Computed values

Crystal & Symmetry & System & Theory & Remark & Result \\
\hline
ordered Sn$_{0.375}$Si$_{0.125}$Ge$_{0.5}$ & Cm & neutral Ge vacancy (VGe) (site 8 of 8), cell size N$_{atoms}$ = 48 & r²SCAN & - & maximum host-atom displacement 2.079 angstrom \\
AuSr$_2$ & Pnnm & - & r2SCAN+SOC & - & volume per atom 41.4 Å³/atom \\
LaMg$_5$Y$_2$ & I4/mmm & (100) surface plane, 10.6 Å thick film & HSE & - & work function Φ 3.51 eV \\
SrRuSi3 & I4mm & Al substituting for Si (4-fold site), 1 in 27 & r²SCAN & - & substitutional energy 0.11 eV \\
GaB4P5 & R3m & neutral Li interstitial, 30-atom cell, from the pure elements & LDA & doubtful: it includes the strain energy of another functional's geometry & E$_f$ 0.95 eV \\
MgSSe$_2$TeZn$_3$ & Cm & - & r2SCAN-L & - & volume per atom 24.2 Å³/atom \\
Co$_4$Ni$_4$Pt$_5$ & P-1 & substitutional Fe impurity at the Co site (FeCo), 1 in every 8 substituted & SOGGA11 & - & electronic DOS in a window of about ±0.4 eV centered on the Fermi energy 1.250 states/eV per atom; electron spin polarization in an energy window around E$_F$ -48.59 %; net μ$_{spin}$ per cell 23.61 Bohr magnetons; largest on-site spin moment 2.807 Bohr magnetons \\
AuMgY$_4$Zn$_2$ & R-3m & neutral Y on the Mg site (YMg), 32-atom supercell, referenced to the pure elements & r²SCAN & - & E$_f$ 1.25 eV \\